Computed values

Re (space group P6$_3$/mmc, hexagonal), substitutional potassium (K$_{Re}$) by r²SCAN → QTAIM atomic charge q(K) 0.47 e, μ(K) 0 Bohr magnetons, relaxation volume 8.4 Å^3, shortest potassium-rhenium distance 2.86 Å
Ti-site K in amorphous Ti$_{35}$Al$_{15}$N$_{50}$, averaged over the different sites by r²SCAN (remark: a learned potential made the glass) → Bader effective charge of K, positive for electron loss 0.69 e, atoms-in-molecules (AIM) volume of K 14.6 Å^3, K magmom 0 Bohr magnetons, shortest interatomic distance from K 2.38 Å
K interstitial in a-Ni$_{55}$W$_{45}$, seeded in the largest open-volume sites and relaxed, site-averaged by r²SCAN (remark: a learned potential made the glass) → QTAIM charge of K at the equilibrium position 0.49 e, Bader volume of K at its equilibrium site 12.6 Å^3, local magnetic moment of K in the relaxed position 0 Bohr magnetons, nearest-neighbor distance of K in the relaxed structure 2.49 Å
AlCTi$_2$ (space group P6$_3$/mmc, hexagonal), vacancy-mediated potassium diffusion, substituting for Al, as a complex with a vacant Al site by r²SCAN (remark: a structure wasn't relaxed in its final electronic state) → Bader charge on K at the saddle point 0.45 e, local magnetic moment on K in the transition state 0 Bohr magnetons, transition-state relaxation volume 13.7 Å^3, shortest K–Ti separation in the transition-state geometry 2.86 Å, shortest K–Al separation in the transition-state geometry 3.19 Å
Ti-site K in amorphous Ti$_{42}$Si$_8$N$_{50}$, averaged over the different sites by r²SCAN (remark: a learned potential made the glass) → Bader effective charge of K, positive for electron loss 0.70 e, atoms-in-molecules (AIM) volume of K 14.5 Å^3, K magmom 0 Bohr magnetons, shortest interatomic distance from K 2.45 Å